First-principles data

According to PBE+U, lead vanadium oxide (PbV3O7) (space group P21/m) has a lattice constant a of 6.572 Å, a lattice constant b of 3.842 Å, a lattice constant c of 10.97 Å and a β of the conventional cell of 98.90 °.

According to HSE06@PBE, PbGeC2 (space group P-4m2) (+2% uniaxial strain along [110]) has a theoretical band gap of 1.02 eV.

At the rigid-ion Morse (force field) level, GeSiO4 (space group P63mc) shows a volume of 18.9 Å³ per atom.

According to MACE-MPA-0 (machine-learned potential), SnSiSe4 (space group Fmm2) has a shear modulus (Hill average) of 8.88 GPa, a Young's modulus (Hill average) of 22.19 GPa, a Poisson's ratio (Hill average) of 0.249, a longitudinal speed of sound in a polycrystal of 2.651 km/s, a transverse speed of sound in a polycrystal of 1.533 km/s and an elastic Debye temperature of 156.6 K.

At the DFT (PBEsol) level, Zn5Se2Te3 (space group R3m) shows a volume of 25.7 Å³ per atom.

According to GLLB-SC, MgZnSSe (space group P3m1) (at 6 GPa) has a theoretical smallest direct gap of 3.769 eV.

According to DFT (r2SCAN), PtCuAl2 intermetallic (space group P2/m) has a density of states within about 0.2 eV of the Fermi level of 0.301 states/eV per atom and a mean Fermi velocity of 7.875 10⁵ m/s.

At the DFT (PBE) level, tantalum chromium molybdenum nitride (TaCrMo2N4) (space group P-6m2) (-2.25% uniaxial strain along [11-20]) shows a density of states within about 0.2 eV of the Fermi level of 0.452 states/eV per atom.